First-principles data

C13H16N2S [P-1]
functional: r²SCAN+rVV10
electric field gradient Vzz at S: 21.6 ×10²¹ V/m²
electric field gradient asymmetry η at the sulfur nucleus: 0.56
S quadrupolar coupling constant CQ (absolute value): 36.3 MHz
highest-frequency S NQR line: 19.1 MHz